BaMn<sub>4</sub>O<sub>12</sub> (Im-3m, cubic) (transition: Curie) was studied in r2SCAN disordered spins, where its T<sub>C</sub>^MFA (disordered spins) equals 483 K. WFe<sub>2</sub>CoP<sub>2</sub> (Pmn2<sub>1</sub>, orthorhombic) (transition: Curie) was studied in r2SCAN disordered spins, where its T<sub>C</sub>^MFA (disordered spins) equals 455 K.